Computed values

We ran LAK with a full core hole on r²SCAN geometries on an O atom (neighbours In at 2.06 Å (which has 5 O), In at 2.06 Å (5 O), In at 2.10 Å (5 O); 3.3 Å from the defect) at an O vacancy (charge 0; the missing O was bonded to 2 In and 1 Ga; nearest metals Ga at 1.6 Å, In at 1.7 Å, In at 2.5 Å, In at 3.5 Å and In at 3.5 Å) in amorphous InGaZnO4 cooled from the melt at 270 K/ps (remark: such values missed their lab check; a learned potential made the glass) and found that its chemical shift of the O K absorption edge onset vs. the same atom with the defect absent is 0.00 eV and its centre-of-gravity shift of the O K-edge absorption spectrum with respect to the same atom in the defect-free cell is 0.10 eV.
When an O atom (neighbours In at 2.09 Å (which has 5 O), In at 2.17 Å (5 O), In at 2.19 Å (5 O); 2.44 Å from the defect) at an O vacancy (charge +2; the missing O was bonded to 4 In; nearest metals In at 2.3 Å, In at 2.4 Å, In at 2.5 Å, In at 2.6 Å and In at 3.6 Å) in amorphous InGaZnO_x (In/Ga/Zn molar ratio 3/1/1) is calculated with r²SCAN with a full core hole (remark: such values missed their lab check; a learned potential made the glass), the chemical shift of the O K absorption edge onset vs. the same atom with the defect absent is -0.31 eV and the centre-of-gravity shift of the O K-edge absorption spectrum with respect to the same atom in the defect-free cell is -0.26 eV.
When an O atom (of a hydroxyl; neighbours Zn at 2.02 Å (which has 4 O), In at 2.13 Å (5 O), In at 2.52 Å (6 O); H at 1.014 Å; 1.01 Å from the defect) at interstitial H (charge +1; as a hydroxyl; nearest metals Zn at 2.5 Å, In at 2.5 Å, Ga at 2.6 Å, Zn at 2.7 Å and Zn at 3.0 Å) in amorphous InGaZnO_x (In/Ga/Zn molar ratio 5/1/6) is calculated with r²SCAN with a full core hole (remark: such values missed their lab check; a learned potential made the glass; includes a lasting rearrangement of the glass), the chemical shift of the O K absorption edge onset vs. the same atom with the defect absent is 1.91 eV and the centre-of-gravity shift of the O K-edge absorption spectrum with respect to the same atom in the defect-free cell is 1.12 eV.
We ran r²SCAN with half a core hole on an O atom (neighbours Ga at 1.81 Å (which has 4 O), Ga at 1.87 Å (4 O), Ga at 1.91 Å (4 O); 2.42 Å from the defect) at an O vacancy (charge +2; the missing O was bonded to 2 In and 2 Ga; nearest metals Ga at 2.3 Å, In at 2.3 Å, Ga at 2.6 Å, In at 2.6 Å and In at 3.4 Å) in amorphous InGaZnO_x (In/Ga/Zn molar ratio 4/2/3) (remark: such values missed their lab check; a learned potential made the glass) and found that its chemical shift of the O K absorption edge onset vs. the same atom with the defect absent is 0.37 eV and its centre-of-gravity shift of the O K-edge absorption spectrum with respect to the same atom in the defect-free cell is -0.09 eV.
We ran r²SCAN with half a core hole on an O atom (neighbours Ga at 1.87 Å (which has 4 O), Zn at 1.96 Å (4 O), Zn at 1.99 Å (4 O), Zn at 2.12 Å (4 O); 3.94 Å from the defect) at an O vacancy (charge +2; the missing O was bonded to 2 In and 2 Zn; nearest metals In at 2.0 Å, Zn at 2.4 Å, In at 2.5 Å, Zn at 3.2 Å and Zn at 3.3 Å) in amorphous InGaZnO_x (In/Ga/Zn molar ratio 1/1/2) (remark: such values missed their lab check; a learned potential made the glass; includes a lasting rearrangement of the glass) and found that its chemical shift of the O K absorption edge onset vs. the same atom with the defect absent is 0.34 eV and its centre-of-gravity shift of the O K-edge absorption spectrum with respect to the same atom in the defect-free cell is -0.19 eV.
We ran r²SCAN with half a core hole on an O atom (neighbours Zn at 1.89 Å (which has 3 O), Zn at 2.05 Å (5 O), Zn at 2.06 Å (4 O), Zn at 2.15 Å (4 O); 2.86 Å from the defect) at an O vacancy (charge 0; the missing O was bonded to 4 Zn; nearest metals Zn at 1.7 Å, Zn at 1.8 Å, Zn at 2.0 Å, Zn at 2.1 Å and Zn at 2.8 Å) in amorphous InGaZnO_x (In/Ga/Zn molar ratio 1/1/4) (remark: such values missed their lab check; a learned potential made the glass) and found that its chemical shift of the O K absorption edge onset vs. the same atom with the defect absent is -0.28 eV and its centre-of-gravity shift of the O K-edge absorption spectrum with respect to the same atom in the defect-free cell is -0.20 eV.
We ran r²SCAN with half a core hole on an O atom (of a hydroxyl; neighbours Ga at 1.95 Å (which has 5 O), In at 2.09 Å (6 O), In at 2.49 Å (6 O); H at 0.971 Å; 0.97 Å from the defect) at interstitial H (charge +1; as a hydroxyl; nearest metals Ga at 2.5 Å, Ga at 2.6 Å, In at 2.7 Å, In at 3.0 Å and In at 3.0 Å) in amorphous In-Ga-O with In:Ga = 1:1 (remark: such values missed their lab check; a learned potential made the glass) and found that its chemical shift of the O K absorption edge onset vs. the same atom with the defect absent is 2.63 eV and its centre-of-gravity shift of the O K-edge absorption spectrum with respect to the same atom in the defect-free cell is 1.53 eV.
We ran LAK with a full core hole on r²SCAN geometries on an O atom (neighbours In at 2.08 Å (which has 5 O), In at 2.13 Å (5 O), In at 2.38 Å (6 O), In at 2.64 Å (6 O); 3.89 Å from the defect) at an O vacancy (charge 0; the missing O was bonded to 4 In; nearest metals In at 1.8 Å, In at 2.2 Å, In at 2.9 Å, In at 3.0 Å and In at 3.1 Å) in In2O3 (amorphous) (remark: such values missed their lab check; a learned potential made the glass; it may ionize in a larger cell; includes a lasting rearrangement of the glass) and found that its chemical shift of the O K absorption edge onset vs. the same atom with the defect absent is 0.22 eV and its centre-of-gravity shift of the O K-edge absorption spectrum with respect to the same atom in the defect-free cell is 0.07 eV.
We ran LAK with a full core hole on r²SCAN geometries on an O atom (neighbours Ga at 1.87 Å (which has 4 O), Ga at 1.91 Å (4 O), Ga at 1.94 Å (4 O); 2.06 Å from the defect) at an O vacancy (charge +2; the missing O was bonded to 3 Ga; nearest metals Ga at 1.9 Å, Ga at 2.0 Å, Ga at 2.1 Å, Ga at 2.7 Å and Ga at 2.9 Å) in amorphous Ga2O3 (remark: such values missed their lab check; a learned potential made the glass) and found that its chemical shift of the O K absorption edge onset vs. the same atom with the defect absent is -0.44 eV and its centre-of-gravity shift of the O K-edge absorption spectrum with respect to the same atom in the defect-free cell is -0.33 eV.
When an O atom (neighbours Zn at 1.82 Å (which has 4 O), Zn at 1.89 Å (4 O), Zn at 1.91 Å (4 O); 2.63 Å from the defect) at an O vacancy (charge +2; the missing O was bonded to 1 Ga and 2 Zn; nearest metals Zn at 1.9 Å, Ga at 2.4 Å, Zn at 2.5 Å, Ga at 2.8 Å and Zn at 3.6 Å) in amorphous In-Ga-Zn oxide (In:Ga:Zn = 1:3:6) is calculated with LAK with a full core hole on r²SCAN geometries (remark: such values missed their lab check; a learned potential made the glass), the chemical shift of the O K absorption edge onset vs. the same atom with the defect absent is -1.20 eV and the centre-of-gravity shift of the O K-edge absorption spectrum with respect to the same atom in the defect-free cell is 0.18 eV.
When an O atom (of a hydroxyl; neighbours Zn at 2.05 Å (which has 4 O), Zn at 2.06 Å (4 O), Zn at 2.08 Å (5 O); H at 0.985 Å; 0.98 Å from the defect) at interstitial H (charge +1; as a hydroxyl; nearest metals Zn at 2.5 Å, Zn at 2.5 Å, Zn at 2.6 Å, Zn at 2.6 Å and Zn at 2.6 Å) in amorphous In-Zn oxide (In:Zn = 1:3) is calculated with r²SCAN with a full core hole (remark: such values missed their lab check; a learned potential made the glass; includes a lasting rearrangement of the glass), the chemical shift of the O K absorption edge onset vs. the same atom with the defect absent is 1.54 eV and the centre-of-gravity shift of the O K-edge absorption spectrum with respect to the same atom in the defect-free cell is 0.99 eV.
When an O atom (neighbours Ga at 1.90 Å (which has 5 O), In at 2.12 Å (5 O), In at 2.17 Å (5 O), In at 2.35 Å (5 O); 3.16 Å from the defect) at an O vacancy (charge +2; the missing O was bonded to 2 In and 2 Zn; nearest metals In at 2.0 Å, Zn at 2.4 Å, In at 2.7 Å, Zn at 2.8 Å and In at 3.4 Å) in amorphous InGaZnO_x (In/Ga/Zn molar ratio 4/1/1) is calculated with r²SCAN with half a core hole (remark: such values missed their lab check; a learned potential made the glass; includes a lasting rearrangement of the glass), the chemical shift of the O K absorption edge onset vs. the same atom with the defect absent is -0.28 eV and the centre-of-gravity shift of the O K-edge absorption spectrum with respect to the same atom in the defect-free cell is 0.00 eV.
We ran r²SCAN with a full core hole on an O atom (neighbours Zn at 2.07 Å (which has 4 O), In at 2.15 Å (5 O), In at 2.20 Å (5 O), In at 2.25 Å (5 O); 3.34 Å from the defect) at an O vacancy (charge +2; the missing O was bonded to 3 In and 1 Zn; nearest metals Zn at 1.9 Å, In at 1.9 Å, In at 2.6 Å, In at 2.9 Å and In at 3.0 Å) in amorphous InGaZnO_x (In/Ga/Zn molar ratio 3/1/2) (remark: such values missed their lab check; a learned potential made the glass) and found that its chemical shift of the O K absorption edge onset vs. the same atom with the defect absent is 0.62 eV and its centre-of-gravity shift of the O K-edge absorption spectrum with respect to the same atom in the defect-free cell is -0.30 eV.
We ran r²SCAN with a full core hole on an O atom (neighbours In at 2.07 Å (which has 5 O), Zn at 2.12 Å (4 O), In at 2.21 Å (6 O), In at 2.55 Å (5 O); 2.93 Å from the defect) at an O vacancy (charge +2; the missing O was bonded to 3 In; nearest metals In at 1.9 Å, In at 2.1 Å, In at 2.6 Å, Zn at 2.9 Å and Zn at 3.3 Å) in amorphous In-Zn-O with In:Zn = 1:1 (remark: such values missed their lab check; a learned potential made the glass) and found that its chemical shift of the O K absorption edge onset vs. the same atom with the defect absent is -0.28 eV and its centre-of-gravity shift of the O K-edge absorption spectrum with respect to the same atom in the defect-free cell is -0.13 eV.
When an O atom (of a hydroxyl; neighbours Zn at 2.01 Å (which has 4 O), In at 2.17 Å (5 O), In at 2.30 Å (6 O); H at 1.002 Å; 1.0 Å from the defect) at interstitial H (charge +1; as a hydroxyl; nearest metals Zn at 2.2 Å, Ga at 2.5 Å, In at 2.7 Å, In at 2.7 Å and In at 2.7 Å) in amorphous InGaZnO_x (In/Ga/Zn molar ratio 5/1/3) is calculated with r²SCAN with a full core hole (remark: such values missed their lab check; a learned potential made the glass; the structure isn't a minimum in HSE06), the chemical shift of the O K absorption edge onset vs. the same atom with the defect absent is 2.13 eV and the centre-of-gravity shift of the O K-edge absorption spectrum with respect to the same atom in the defect-free cell is 0.83 eV.